Simulation summary

Crystal  Case  Method  Remark  Result
bare (0001)-oriented titanium surface  surface Ti atom (bonded to 2 H and 9 Ti; 0.1 Å above the adsorbate-free surface's top heavy atom) beside the adsorbed product of the step H2 → H* + H* (H2 dissociates at a bond to H), surface coverage 0.84 nm⁻²  RPBE ΔSCF on r2SCAN+rVV10 geometries  its lab check passed, but had no case like this; the product may have lower forms  core-level Ti 2p3/2 binding energy (from the Fermi level, calibrated to one measured line) 453.85 eV; core-level Ti 2p3/2 binding-energy shift (relative to the substrate's own line) 0.11 eV
bare (001) surface of C54-TiSi2  surface Ti atom (bonded to H and 8 Si, and to C of the adsorbate; level with the adsorbate-free surface's top heavy atom) beside intact adsorbed dicobalt hexacarbonyl tert-butylacetylene, surface coverage 0.64 nm⁻²  RPBE ΔSCF on r2SCAN+rVV10 geometries  its lab check passed, but had no case like this; the thin slab distorts; the surface is metastable, as it has a lower form; partly dissociated, with a bond stretched by over 18%; its calibration, in a metal, may not carry over  core-level Ti 2p3/2 binding energy (from the Fermi level, calibrated to one measured line) 453.77 eV
TiN(111)/Hf0.5Zr0.5O2/TiN(111) heterostructure with an orthorhombic Hf0.5Zr0.5O2 layer  Ti atom (bonded to 1 H at 1.79 Å, 3 N at 2.06 to 2.12 Å and 1 O at 2.54 Å; bonded to the added H; in the electrode's outer plane that the polarization points away from) at interstitial H (1.8 Å into the orthorhombic Hf0.5Zr0.5O2 from the electrode's outer plane that the polarization points away from) in a stack  r2SCAN ΔSCF  atoms' shifts narrowly missed their lab check; one small model of the interface; the stack's own moments are left out  core-level Ti 2p3/2 binding energy (from the Fermi level, calibrated to one measured line) 454.75 eV; core-level Ti 2p binding-energy shift (relative to the mean line inside the electrode without the defect) -0.37 eV
bare TiN(100)  surface Ti atom (bonded to 5 N, and to N of the adsorbate; 0.1 Å below the adsorbate-free surface's top heavy atom) beside intact adsorbed HNEtMe, coverage 0.86 per nm²  r2SCAN ΔSCF on r2SCAN+rVV10 geometries  its lab check passed, but had no case like this; its calibration, in a metal, may not carry over  core-level Ti 2p3/2 binding energy (from the Fermi level, calibrated to one measured line) 454.89 eV
monoclinic HfO2(010) between TiN(001) electrodes  Ti atom (bonded to 5 N at 2.06 to 2.12 Å; 2.2 Å from the defect's centre; 2.1 Å into the electrode from the electrode's outer plane) at an N vacancy (4.2 Å into the electrode from the electrode's outer plane) in a stack  r2SCAN ΔSCF  atoms' shifts narrowly missed their lab check; one small model of the interface; the stack has a lower, rebuilt form  core-level Ti 2p3/2 binding energy (from the Fermi level, calibrated to one measured line) 454.71 eV; core-level Ti 2p binding-energy shift (relative to the mean line inside the electrode without the defect) -0.38 eV
amorphous Ta2O5 sandwiched between TiN(001) electrodes with 5.2 additional O atoms/nm²  Ti atom (bonded to 1 O at 1.81 Å and 5 N at 2.04 to 2.23 Å; bonded to the added O; in the electrode's outer plane) at interstitial O (1.8 Å into the amorphous Ta2O5 from the electrode's outer plane) in a stack  PBEsol ΔSCF on r2SCAN geometries  atoms' shifts narrowly missed their lab check; one small model of the interface; includes a wider rearrangement of the stack; atoms move off their sites  core-level Ti 2p3/2 binding energy (from the Fermi level, calibrated to one measured line) 456.23 eV; core-level Ti 2p binding-energy shift (relative to the mean line inside the electrode without the defect) 0.73 eV; initial-state part of the Ti 2p shift (relative to the mean line inside the electrode without the defect) 0.37 eV; final-state (screening) part of the Ti 2p shift (relative to the mean line inside the electrode without the defect) 0.36 eV
pristine monoclinic HfO2(-111)  Ti atom (in C9H21O3Ti; bonded to 3 O, and to 2 O of the surface) of the adsorbed product of the step Ti(OiPr)4 → Ti(OiPr)3* + OiPr*, surface coverage 0.76 nm⁻²  r2SCAN ΔSCF on r2SCAN+rVV10 geometries  its lab check passed, but had no case like this; its calibration, in a metal, may not carry over; the product may have lower forms; less sure, as electrons probably drifted into a level that the hole pulls down; less sure for a transition metal in a compound  core-level Ti 2p3/2 binding energy (from the vacuum level of the adsorbate-free surface, calibrated to one measured line) 462.83 eV
hydroxylated anatase TiO2(001), with 4.7 terminal OH per nm²  surface Ti atom (bonded to 6 O; 1.5 Å below the adsorbate-free surface's top heavy atom) beside intact adsorbed EtCOOH, coverage 0.78 per nm²  HSE06 ΔSCF on r2SCAN+rVV10 geometries  the real surface's full reconstruction is left out; its calibration, in a metal, may not carry over; less sure for a transition metal in a compound  core-level Ti 2p3/2 binding energy (from the vacuum level of the adsorbate-free surface, calibrated to one measured line) 463.32 eV
bare α-Al2O3(0001)  Ti atom (bonded to 4 O, and to 3 O of the surface) of intact adsorbed Ti(OMe)4, coverage 0.73 per nm²  PBEsol ΔSCF on r2SCAN+rVV10 geometries  its lab check passed, but had no case like this; its calibration, in a metal, may not carry over; less sure, as electrons probably drifted into a level that the hole pulls down; less sure for a transition metal in a compound  core-level Ti 2p3/2 binding energy (from the vacuum level of the adsorbate-free surface, calibrated to one measured line) 463.05 eV
TiN(001)/a-HfO2/a-SiO2/TiN(001) with 1.7 nm⁻² of excess O  Ti atom (bonded to 5 N at 1.99 to 2.17 Å and 1 Cl at 2.69 Å; bonded to the added Cl; in the electrode's outer plane against the amorphous HfO2) at Cl on O's site (2.4 Å into the amorphous HfO2 from the electrode's outer plane) in a stack  r2SCAN ΔSCF  atoms' shifts narrowly missed their lab check; one small model of the interface; the stack has a lower, rebuilt form; includes a wider rearrangement of the stack  core-level Ti 2p3/2 binding energy (from the Fermi level, calibrated to one measured line) 455.15 eV; core-level Ti 2p binding-energy shift (relative to the mean line inside the electrode without the defect) 0.02 eV
bare (0001)-oriented cobalt surface  Ti atom (bonded to 4 Cl, and to Co of the surface) of intact adsorbed TiCl4, surface coverage 1.19 nm⁻²  PBEsol ΔSCF on r2SCAN+rVV10 geometries  its lab check passed, but had no case like this; its calibration, in a metal, may not carry over; about the mean of a spin-split line; less sure for a transition metal in a compound  core-level Ti 2p3/2 binding energy (from the Fermi level, calibrated to one measured line) 454.43 eV
Si(100)-(2×1), with one OH and one H on each dimer, and every OH on the same side of the row  Ti atom (bonded to 4 O, and to O of the surface) of intact adsorbed Ti(OMe)4, coverage 0.85 per nm²  PBEsol ΔSCF on r2SCAN+rVV10 geometries  its lab check passed, but had no case like this; the surface is metastable, as it has a lower form; its calibration, in a metal, may not carry over; at best metastable, as a reacted form is lower; less sure, as electrons probably drifted into a level that the hole pulls down; less sure for a transition metal in a compound  core-level Ti 2p3/2 binding energy (from the vacuum level of the adsorbate-free surface, calibrated to one measured line) 461.45 eV